Calculated properties

melt-quenched amorphous (B2O3)0.265(MgO)0.529(Al2O3)0.206 by r²SCAN with HSE06's shift (remark: a learned potential made the glass) → theoretical Tauc gap 5.83 eV, refractive index at 633 nm 1.607
melt-quenched amorphous (HfO2)0.612(La2O3)0.25(TiO2)0.137 by r²SCAN with HSE06's shift (remark: a learned potential made the glass) → theoretical Tauc gap 4.74 eV, refractive index at 633 nm 2.088
melt-quenched amorphous Ge37As16Se22S25 (at.%) by r²SCAN with HSE06's shift (remark: a learned potential made the glass; this method failed a lab check: Tauc gap, between like materials) → theoretical Tauc gap 1.08 eV
melt-quenched amorphous Hf0.59Al0.41O1.33N0.31 by r²SCAN with HSE06's shift (remark: a learned potential made the glass) → theoretical Tauc gap 4.14 eV, refractive index at 633 nm 2.093
amorphous Zr68La32 oxide by r²SCAN with HSE06's shift (remark: a learned potential made the glass) → theoretical Tauc gap 5.19 eV, refractive index at 633 nm 2.140
melt-quenched amorphous Ta2O5–Al2O3 (81 mol% Ta2O5, 19 mol% Al2O3) by r²SCAN with HSE06's shift (remark: a learned potential made the glass) → theoretical Tauc gap 4.66 eV, refractive index at 633 nm 2.025
melt-quenched amorphous (Ta2O5)0.429(HfO2)0.3(SiO2)0.271 by r²SCAN with HSE06's shift (remark: a learned potential made the glass) → theoretical Tauc gap 4.91 eV, refractive index at 633 nm 1.955
amorphous Al54Hf32Zr14 oxide by r²SCAN with HSE06's shift (remark: a learned potential made the glass) → theoretical Tauc gap 5.63 eV, refractive index at 633 nm 1.905
melt-quenched amorphous Al0.61Si0.39O1.36N0.22 by r²SCAN with HSE06's shift (remark: a learned potential made the glass) → theoretical Tauc gap 5.70 eV, refractive index at 633 nm 1.685
melt-quenched amorphous Ge13Te60S27 (at.%) by r²SCAN with HSE06's shift (remark: a learned potential made the glass; this method failed a lab check: Tauc gap, between like materials) → theoretical Tauc gap 0.735 eV
melt-quenched amorphous (SnO2)0.63(ZrO2)0.265(In2O3)0.061(Ga2O3)0.044 by r²SCAN with HSE06's shift (remark: a learned potential made the glass) → theoretical Tauc gap 3.11 eV, refractive index at 633 nm 2.094
amorphous Ta36Sr35Hf29 oxide by r²SCAN with HSE06's shift (remark: a learned potential made the glass) → theoretical Tauc gap 5.24 eV, refractive index at 633 nm 1.923
melt-quenched amorphous Ge14Sb22Se64 (at.%) by r²SCAN with HSE06's shift (remark: a learned potential made the glass; this method failed a lab check: Tauc gap, between like materials) → theoretical Tauc gap 1.65 eV
melt-quenched amorphous Hf0.9Al0.1O1.12N0.55 by r²SCAN with HSE06's shift (remark: a learned potential made the glass) → theoretical Tauc gap 3.76 eV, refractive index at 633 nm 2.310
melt-quenched amorphous (ZrO2)0.779(SiO2)0.168(Sc2O3)0.053 by r²SCAN with HSE06's shift (remark: a learned potential made the glass) → theoretical Tauc gap 5.26 eV, refractive index at 633 nm 2.085
melt-quenched amorphous La2O3–Al2O3–SiO2 (80.2 mol% La2O3, 8.5 mol% Al2O3, 11.3 mol% SiO2) by r²SCAN with HSE06's shift (remark: a learned potential made the glass) → theoretical Tauc gap 5.19 eV, refractive index at 633 nm 2.019
melt-quenched amorphous Zr0.45Hf0.34Y0.21O1.68N0.15 by r²SCAN with HSE06's shift (remark: a learned potential made the glass) → theoretical Tauc gap 4.28 eV, refractive index at 633 nm 2.186
melt-quenched amorphous Si0.77Y0.23O0.6N0.86 by r²SCAN with HSE06's shift (remark: a learned potential made the glass) → theoretical Tauc gap 4.72 eV, refractive index at 633 nm 1.936
melt-quenched amorphous (SiO2)0.701(SrO)0.268(P2O5)0.031 by r²SCAN with HSE06's shift (remark: a learned potential made the glass) → theoretical Tauc gap 6.47 eV, refractive index at 633 nm 1.549
amorphous Hf81Ti11La8 oxide by r²SCAN with HSE06's shift (remark: a learned potential made the glass) → theoretical Tauc gap 4.42 eV, refractive index at 633 nm 2.099
melt-quenched amorphous Ge39Te21Se40 (at.%) by r²SCAN with HSE06's shift (remark: a learned potential made the glass; this method failed a lab check: Tauc gap, between like materials) → theoretical Tauc gap 0.893 eV
melt-quenched amorphous Al0.51Si0.28Zr0.14Hf0.07O0.97N0.52 by r²SCAN with HSE06's shift (remark: a learned potential made the glass) → theoretical Tauc gap 4.26 eV, refractive index at 633 nm 1.941
melt-quenched amorphous (SiO2)0.617(Li2O)0.142(Al2O3)0.093(SrO)0.148 by r²SCAN with HSE06's shift (remark: a learned potential made the glass) → theoretical Tauc gap 6.36 eV, refractive index at 633 nm 1.561
melt-quenched amorphous (SnO2)0.528(ZnO)0.228(WO3)0.207(Ga2O3)0.036 by r²SCAN with HSE06's shift (remark: a learned potential made the glass) → theoretical Tauc gap 3.39 eV, refractive index at 633 nm 2.033
melt-quenched amorphous Si0.8Mg0.13B0.07O0.28N1.04 by r²SCAN with HSE06's shift (remark: a learned potential made the glass) → theoretical Tauc gap 4.61 eV, refractive index at 633 nm 1.924
melt-quenched amorphous Ge19Te5Se76 (at.%) by r²SCAN with HSE06's shift (remark: a learned potential made the glass; this method failed a lab check: Tauc gap, between like materials) → theoretical Tauc gap 1.59 eV
amorphous Al43Si31B21P5 oxide by r²SCAN with HSE06's shift (remark: a learned potential made the glass) → theoretical Tauc gap 6.75 eV, refractive index at 633 nm 1.526
melt-quenched amorphous Ge30Sb16Se54 (at.%) by r²SCAN with HSE06's shift (remark: a learned potential made the glass; this method failed a lab check: Tauc gap, between like materials) → theoretical Tauc gap 1.11 eV
melt-quenched amorphous Ge8Se9S83 (at.%) by r²SCAN with HSE06's shift (remark: a learned potential made the glass; this method failed a lab check: Tauc gap, between like materials) → theoretical Tauc gap 2.40 eV
melt-quenched amorphous GeO2–TiO2 (51 mol% GeO2, 49 mol% TiO2) by r²SCAN with HSE06's shift (remark: a learned potential made the glass) → theoretical Tauc gap 4.51 eV, refractive index at 633 nm 1.944
melt-quenched amorphous (SiO2)0.58(MgO)0.37(ZrO2)0.05 by r²SCAN with HSE06's shift (remark: a learned potential made the glass) → theoretical Tauc gap 5.88 eV, refractive index at 633 nm 1.588
amorphous Ge37Sb5Se30Te28 by r²SCAN with HSE06's shift (remark: a learned potential made the glass; this method failed a lab check: Tauc gap, between like materials) → theoretical Tauc gap 0.791 eV